FeGa3 (P42/mnm), Ta substituting for Fe, 1 in 8 by BEEF-vdW (remark: doubtful: the moment doesn't fit the electron count, so bands are partly filled on this k-mesh) -> net spin magnetization integrated over the cell 0.659 Bohr magnetons, maximum spin magnetic moment on a single atom 0.423 Bohr magnetons
(100)-oriented GaNi2Pt surface (I-4m2), 7.5 Å thick film by optB88-vdW -> WF 4.81 eV
Ge5Si7 (Pm) by DFT (LDA) -> computed max. energy gap near E_F 0.341 eV, computed E_gap (HOMO-LUMO) 0.341 eV
Al7Ni5Ca (Imm2), neutral aluminum on the nickel site (AlNi) (next to 6 Al and 4 Ni), 26-atom supercell, elemental reference states by DFT-r2SCAN -> formation energy -0.28 eV
GaMg4Ba5, (110) slab, around 9 Å thick, {110} surface in the parent cubic setting by SG4 -> density of states within about 0.2 eV of the Fermi energy 1.088 states/eV per atom
Zn3Ni4Fe (P4/mmm) by DFT-PBEsol -> E_f -0.20 eV/atom
BaV3O8 (P21/m), Sr substituting for Ba, 1 in 4 by DFT-PBEsol -> energy of substitution 0.51 eV
CuNaKRbF6 (F-43m) by DFT-r2SCAN -> maximum spin magnetic moment on a single atom 1.159 Bohr magnetons, enthalpy of mixing ΔH_mix from the Fm-3m end members K2NaCuF6 and Rb2NaCuF6 2.059 meV/atom
Sn6Mn6Sc (P6/mmm), antimony-for-tin substitution (SbSn) (site 3 of 3), 1/18 substitution by BEEF-vdW -> maximum spin magnetic moment on a single atom 2.273 Bohr magnetons
InAlAsSb (Cm), neutral As-on-In antisite (next to 4 Sb), 32-atom cell, from the pure elements by DFT-PBEsol -> formation energy 0.99 eV
GaCo4Fe3 (P4/mmm), neutral gallium on the iron site (GaFe) (site 3 of 3), supercell size: 32 atoms by DFT-r2SCAN -> density of states within about 0.4 eV of the Fermi energy 0.303 states/eV per atom, spin polarization ratio near the Fermi energy 6.89 %, net spin magnetization integrated over the cell 54.97 Bohr magnetons, maximum spin magnetic moment on a single atom 3.051 Bohr magnetons
InNbO4 (P2/c), La substituting for Nb, 1 in 4 by AM05 -> net spin magnetization integrated over the cell 2 Bohr magnetons, maximum spin magnetic moment on a single atom 0.339 Bohr magnetons
Pd5Sn (R32), (10-10) surface, 4.2 Å film by HSE12s -> computed E_gap 0.00 eV
CeScSi (I4/mmm), (001) surface, 7.8 Å film by PBEsol+SOC -> WF 2.36 eV
InCu10La (Pmmm), neutral missing copper atom (VCu) (site 4 of 5), 24-atom supercell, elemental reference states by DFT-r2SCAN -> formation energy 0.54 eV
Al3Ga4Ba (P4/mmm) by DFT-PBEsol -> density of states within about 0.4 eV of the Fermi energy 0.289 states/eV per atom